TaVW4 (P4/mmm), (110) surface, 6.7 Å film
functional: DFT (PBEsol)
average DOS within approximately ±0.2 eV of the Fermi level: 0.949 states/eV per atom

In₂SnO₅ (#63)
functional: r2SCAN+rVV10
remark: doubtful
hole eff. mass (directional harmonic avg.): 1.142 m_0

HfTaS₂Te₂ (#156), Vac_Hf⁰, 24 atoms per supercell
functional: N12
average DOS within approximately ±0.4 eV of the Fermi level: 0.511 states/eV per atom

AgAuCu₂In₈ (#139)
functional: DFT (r2SCAN)
E_f: -0.12 eV per atom